{"compound": "(100)-oriented Zn4AgNi surface", "space_group": "C2/m", "system": "8.6 Å film", "method": "OFR2", "work function [eV]": 3.68}
{"compound": "Hf2MoZn2", "space_group": "Cmmm", "system": "(100) surface, 3.6 Å film", "method": "HSE06", "remark": "doubtful: it includes the strain energy of another functional's geometry", "surface energy [J/m²]": 1.82}
{"compound": "(101)-oriented VRb2Cl4Br2 surface", "space_group": "I4/mmm", "system": "11.5 Å film", "method": "HSE06", "ionization energy [eV]": 7.10}
{"compound": "MgZn2S2Se", "space_group": "Imm2", "method": "vdW-DF2", "theoretical band gap [eV]": 2.18}
{"compound": "cesium selenide (Cs2Se)", "space_group": "Fdd2", "system": "(010) surface plane, 4.8 Å film", "method": "r2SCAN", "electron affinity [eV]": 0.72}
{"compound": "TaNb2Si2", "space_group": "P4/mbm", "method": "HSE06", "density of states within about 0.2 eV of the Fermi level [states/eV per atom]": 0.469}
{"compound": "Mo2W3S5Se5", "space_group": "Cm", "system": "two-dimensional crystal, 1 layer", "method": "optB88-vdW", "remark": "doubtful", "electron affinity [eV]": 4.17}
{"compound": "La8Ge3Se5", "space_group": "R-3m", "system": "Cl incorporated on the Se sublattice (site 1 of 3), 1 in 10", "method": "r2SCAN+D3(BJ)", "remark": "doubtful: it includes the strain energy of another functional's geometry", "substitution energy [eV]": 0.49}
{"compound": "Ba6CaMg", "system": "(100) film, about 10 Å thick ({110} on the underlying tetragonal axes), with Eu for the outermost Ca", "method": "r2SCAN", "remark": "doubtful: the cell isn't fully relaxed", "density of states within about 0.2 eV of the Fermi level [states/eV per atom]": 0.995, "spin polarisation near the Fermi level [%]": 3.68, "largest spin moment on one atom [μB]": 7.474}
{"compound": "Ta3Ti2C5", "space_group": "R-3m", "system": "neutral C vacancy (next to 3 Ta and 3 Ti), 40-atom cell", "method": "r2SCAN+SOC", "density of states within about 0.4 eV of the Fermi level [states/eV per atom]": 0.278}
{"compound": "AlAu2", "space_group": "I41/amd", "system": "neutral interstitial H, 30-atom cell", "method": "MS-B86bl", "density of states within about 0.4 eV of the Fermi level [states/eV per atom]": 0.285}
{"compound": "(010)-oriented Sn2AuCu2Ag surface", "space_group": "Cmcm", "system": "12.6 Å film", "method": "PBEsol", "density of states within about 0.2 eV of the Fermi level [states/eV per atom]": 0.345}